Q: What does PBE+D3 give for MgZnSbI (P3m1)?
A: The formation energy per atom is -0.31 eV/atom.

Q: What does GLLB-SC give for a free-standing 2D crystal of BiSbTe3 (+0.75% in-plane biaxial strain)?
A: The calculated minimum direct band gap is 1.619 eV.

Q: What does PBE give for ZrPtGe (F-43m)?
A: The bulk modulus B0 is 145 GPa.

Task: estimate the PBE result for In4GaSb5 (Cm) ((001) biaxial strain, ε = -2.4%).
Answer: lattice constant a 14.99 Å, b lattice parameter 4.535 Å, cell length c 11.38 Å, mass per unit volume 5.529 g/cm^3, mean nearest-neighbour distance 2.773 Å and minimum first-shell distance around In 2.825 Å